r²SCAN predicts that an In atom (with a share of the trapped electrons; neighbours O at 2.08, 2.22, 2.36 and 2.56 Å; nearest metal Zn at 3.11 Å; 2.16 Å from the defect) at interstitial H (charge -1; as a hydroxyl; nearest metals In at 2.2 Å, In at 2.5 Å, Zn at 2.5 Å, In at 2.9 Å and Zn at 3.2 Å) in non-crystalline In-Zn oxide of metal composition In:Zn = 2:1 (remark: such values missed their lab check, which had only other elements; a learned potential made the glass; it may ionize in a larger cell; metals trap two of the electrons, and in HSE06 such forms are almost never as stable as charge +1) has a nuclear quadrupole interaction constant C_Q(¹¹⁵In) of -332 MHz and a η$_{Q}$ of 0.43.
r²SCAN gives an In atom (bonded to 5 O; 3.51 Å from the defect) at interstitial H (charge +1; as a hydroxyl; nearest metals Zn at 2.5 Å, In at 2.6 Å, In at 2.6 Å, In at 3.0 Å and Zn at 3.2 Å) in amorphous In-Zn oxide (In:Zn = 5:1) (remark: such values missed their lab check, which had only other elements; a learned potential made the glass) a nuclear quadrupole interaction constant C_Q(¹¹⁵In) of 117 MHz and a η$_{Q}$ of 0.53.
LAK on r2SCAN geometries gives an In atom (bonded to 7 O at 2.18 to 2.58 Å) in non-crystalline In-Ga oxide of metal composition In:Ga = 3:1 (sample 7, generated by quenching, no defect introduced) (remark: such values missed their lab check, which had only other elements; a learned potential made the glass) a nuclear quadrupole interaction constant C_Q(¹¹⁵In) of 122 MHz.
LAK on r2SCAN geometries gives an In atom (bonded to 5 O at 2.02 to 2.28 Å) in non-crystalline In-Ga oxide of metal composition In:Ga = 2:1 (sample 6, generated by quenching, no defect introduced) (remark: such values missed their lab check, which had only other elements; a learned potential made the glass) a nuclear quadrupole interaction constant C_Q(¹¹⁵In) of -106 MHz.
r²SCAN predicts that an In atom (bonded to 6 O; 3.94 Å from the defect) at an O vacancy holding one H (charge -1; as H on metal; the missing O was bonded to 2 In and 1 Ga; nearest metals Ga at 1.7 Å, In at 1.8 Å, In at 2.2 Å, Ga at 3.1 Å and Ga at 3.4 Å) in amorphous oxide with a metal composition of In:Ga:Zn = 3:2:1 (remark: such values missed their lab check, which had only other elements; a learned potential made the glass; it may ionize in a larger cell; metals trap two of the electrons, and in HSE06 such forms are almost never as stable as charge +1) has a nuclear quadrupole interaction constant C_Q(¹¹⁵In) of 144 MHz and a η$_{Q}$ of 0.80.
HSE06 on r2SCAN geometries gives an In atom (bonded to 5 O and 1 H; to 5 O without the defect; 1.93 Å from the defect) at interstitial H (charge -1; as H on metal; nearest metals In at 1.9 Å, In at 1.9 Å, Ga at 3.2 Å, Ga at 3.3 Å and Ga at 3.3 Å) in amorphous oxide with a metal composition of In:Ga:Zn = 3:1:1 (remark: such values missed their lab check, which had only other elements; a learned potential made the glass; usually not the lowest form at this charge) a nuclear quadrupole interaction constant C_Q(¹¹⁵In) of -169 MHz.
HSE06 on r2SCAN geometries gives an In atom (bonded to 5 O; 3.58 Å from the defect) at an O vacancy holding one H (charge +1; as H on metal; the missing O was bonded to 2 In and 1 Ga; nearest metals Ga at 1.7 Å, In at 2.2 Å, In at 2.3 Å, In at 3.6 Å and In at 3.7 Å) in non-crystalline In-Ga oxide of metal composition In:Ga = 1:1 (remark: such values missed their lab check, which had only other elements; a learned potential made the glass) a nuclear quadrupole interaction constant C_Q(¹¹⁵In) of 153 MHz.
LAK on r2SCAN geometries predicts that an In atom (bonded to 5 O at 2.10 to 2.24 Å) in amorphous oxide with a metal composition of In:Ga:Zn = 10:1:1 (sample 7, generated by quenching, no defect introduced) (remark: such values missed their lab check, which had only other elements; a learned potential made the glass; the sign means little, as η is near 1) has a nuclear quadrupole interaction constant C_Q(¹¹⁵In) of 185 MHz.
r2SCAN with semicore states predicts that an In atom (bonded to 6 O at 2.11 to 2.32 Å) in amorphous In$_{2}$O$_{3}$ (sample 7, generated by quenching, no defect introduced) (remark: such values missed their lab check, which had only other elements; a learned potential made the glass; the sign means little, as η is near 1) has a nuclear quadrupole interaction constant C_Q(¹¹⁵In) of -214 MHz.
HSE06 on r2SCAN geometries predicts that an In atom (bonded to 6 O; 3.71 Å from the defect) at interstitial H (charge -1; as H on metal; nearest metals Ga at 1.7 Å, In at 1.9 Å, Ga at 2.8 Å, Ga at 3.0 Å and Ga at 3.0 Å) in amorphous oxide with a metal composition of In:Ga:Zn = 2:3:1 (remark: such values missed their lab check, which had only other elements; a learned potential made the glass; usually not the lowest form at this charge) has a nuclear quadrupole interaction constant C_Q(¹¹⁵In) of -178 MHz.